Computed values

At the DFT (r2SCAN) level, PtCu₃ (P4/nmm, no. 129) (biaxially strained by -2.4% in the (001) plane) (remark: doubtful) shows an energy difference ΔE with respect to the unstrained lattice of 5.675 meV/atom. At the rVV10 level, C₁₂H₁₆Cl₂AuN₄O₂ (P1̄, no. 2) (biaxially strained by +0.8% in the (001) plane) shows an energy difference ΔE with respect to the unstrained lattice of 0.099 meV/atom and a mean in-plane stress (negative in compression) of 0.183 GPa. At the DFT (r2SCAN) level, In₃GaAs₂Sb₂ (Amm2, no. 38) (under biaxial strain of +2% in the (010) plane, other dimensions fixed) shows an energy difference ΔE with respect to the unstrained lattice of 8.620 meV/atom and a mean in-plane stress (negative in compression) of 2.203 GPa. According to DFT-LDA, PdTeI₂ (P2₁/m, no. 11) (shear strain of +0.75% between the [100] and [010] directions) has an energy difference ΔE with respect to the unstrained lattice of 0.102 meV/atom and a shear stress of 0.152 GPa. At the PET-OMat-S (machine-learned potential) level, CsY₂TlTe₄ (P6̄m2, no. 187) (under biaxial strain of +2.4% in the (0001) plane, other dimensions fixed) shows an energy difference ΔE with respect to the unstrained lattice of 8.172 meV/atom and a mean in-plane stress (negative in compression) of 1.384 GPa. According to PET-OMat-S (machine-learned potential), ZrTa₂Mo₂C₅ (C2/m, no. 12) (biaxially strained by +2% in the (100) plane) has an energy difference ΔE with respect to the unstrained lattice of 15.43 meV/atom and a mean in-plane stress (negative in compression) of 10.55 GPa. According to DFT (r2SCAN), W (Pm-3n) (+2% uniaxial strain along [111]) has an energy difference ΔE with respect to the unstrained lattice of 5.736 meV/atom and a longitudinal stress in uniaxial tension (+) or compression (−) of 5.525 GPa. According to MACE-MPA-0 (machine-learned potential), IrF4 (Fdd2) (+0.5% biaxial strain in the (100) plane) (remark: doubtful: it relaxed to a cell whose proportions differ from the given one's by over 8%) has an energy difference ΔE with respect to the unstrained lattice of 0.076 meV/atom and a mean in-plane stress (negative in compression) of 0.172 GPa. According to DFT (r2SCAN), BaTl₂O₄ (Cmcm, no. 63) ([001] axis strained by +1.5%, remaining dimensions unchanged) has an energy difference ΔE with respect to the unstrained lattice of 1.585 meV/atom and a longitudinal stress in uniaxial tension (+) or compression (−) of 2.502 GPa. According to PET-OMAD-S (machine-learned potential), LiF₂H (R3̄m, no. 166) (under biaxial strain of +4.5% in the (112̄0) plane, other dimensions fixed) has an energy difference ΔE with respect to the unstrained lattice of 15.51 meV/atom and a mean in-plane stress (negative in compression) of 5.879 GPa. At the PET-OMat-S (machine-learned potential) level, TiCr5Ga2 (P-4m2) (+1.5% uniaxial strain along [100]) shows an energy difference ΔE with respect to the unstrained lattice of 2.130 meV/atom and a longitudinal stress in uniaxial tension (+) or compression (−) of 3.510 GPa. At the hybrid DFT (HSE06) level, Ti₂Sn (P6₃/mmc, no. 194) (shear strain of +1.2% between the [11̄00] and [0001] directions) shows an energy difference ΔE with respect to the unstrained lattice of 0.508 meV/atom and a shear stress of 0.755 GPa. According to MEAM (force field), L10 NiPt (P4/mmm, no. 123) (shear strain of +4.5% between the [001] and [100] directions) has an energy difference ΔE with respect to the unstrained lattice of 9.012 meV/atom and a shear stress of 4.946 GPa. At the PET-OMat-S (machine-learned potential) level, Fe₂Co₄Si₃Ge (Pmm2, no. 25) ([001] axis strained by +2%, remaining dimensions unchanged) shows an energy difference ΔE with respect to the unstrained lattice of 4.172 meV/atom and a longitudinal stress in uniaxial tension (+) or compression (−) of 5.381 GPa. According to GFN1-xTB (tight binding), kawazulite (Bi₂Te₂Se) (-0.75% uniaxial strain parallel to [11̄00]) has an energy difference ΔE with respect to the unstrained lattice of 0.163 meV/atom and a longitudinal stress in uniaxial tension (+) or compression (−) of -0.246 GPa. At the optB88-vdW level, CrCo₃S₄ (P4̄3m, no. 215) (under biaxial strain of +2% in the (001) plane, other dimensions fixed) shows an energy difference ΔE with respect to the unstrained lattice of 6.686 meV/atom and a mean in-plane stress (negative in compression) of 2.997 GPa. According to PET-MAD-S 1.6 (machine-learned potential), MgInSnSb (P4mm) (-0.75% uniaxial strain along [001]) has an energy difference ΔE with respect to the unstrained lattice of 0.327 meV/atom and a longitudinal stress in uniaxial tension (+) or compression (−) of -0.321 GPa. At the MACE-MPA-0 (machine-learned potential) level, Ge₂Si₁₁C (Imm2, no. 44) (under biaxial strain of +2.4% in the (100) plane, other dimensions fixed) shows an energy difference ΔE with respect to the unstrained lattice of 13.52 meV/atom and a mean in-plane stress (negative in compression) of 4.454 GPa. According to PET-OMAD-S (machine-learned potential), NbAu₂ (P6/mmm, no. 191) (biaxially strained by +1% in the (0001) plane) has an energy difference ΔE with respect to the unstrained lattice of 4.489 meV/atom and a mean in-plane stress (negative in compression) of 4.187 GPa. At the DFT (PBEsol) level, AlB₄N₅ (I4̄m2, no. 119) (biaxially strained by -1% in the (100) plane) shows an energy difference ΔE with respect to the unstrained lattice of 3.794 meV/atom and a mean in-plane stress (negative in compression) of -9.053 GPa. At the SevenNet-l3i5 (machine-learned potential) level, CrInTe₄ (P2/m, no. 10) (-4.5% uniaxial strain parallel to [010]) shows an energy difference ΔE with respect to the unstrained lattice of 6.194 meV/atom and a longitudinal stress in uniaxial tension (+) or compression (−) of -1.485 GPa. At the MS0 level, strontium metatantalate (P3̄1m, no. 162) (under biaxial strain of +2.4% in the (101̄0) plane, other dimensions fixed) shows an energy difference ΔE with respect to the unstrained lattice of 10.18 meV/atom and a mean in-plane stress (negative in compression) of 4.843 GPa. According to MACE-MPA-0 (machine-learned potential), Gd2C (R-3m) (-2% uniaxial strain along [0001]) has an energy difference ΔE with respect to the unstrained lattice of 1.676 meV/atom and a longitudinal stress in uniaxial tension (+) or compression (−) of -1.161 GPa. At the DFT-LDA level, BaZn₂As₂ (P3̄m1, no. 164) (biaxially strained by +2% in the (0001) plane) shows an energy difference ΔE with respect to the unstrained lattice of 6.932 meV/atom and a mean in-plane stress (negative in compression) of 2.304 GPa.